| compound | space group | case | theory | remark | result |
|---|---|---|---|---|---|
| Ti2AlN | P63/mmc, hexagonal | V_Al–Cl complex, nearest neighbors of Cl: 3 Ti | r2SCAN | rough, from a coarse k-mesh | relaxation volume 4.0 Å³ |
| amorphous InGaZnO4 surface carrying 6.9 × 10¹⁴ OH/cm² | - | band of the bend of OH bonded to two Zn (mixed with the bend of OH bonded to Ga and In; the lower in wavenumber of 2 such; one mode per cell) at the reacting site before the step O-H* + O-SiH2(NEt2)* → (O)2SiH2* + HNEt2 (earlier: SiH2(NEt2)2 binds at O-H and loses NEt2 as HNEt2), 1.2 nm² supercell | rev-vdW-DF2 | not checked against measurements; one small patch, and a learned potential made the glass | infrared intensity (per cell, field normal to the surface) 0.0 km/mol |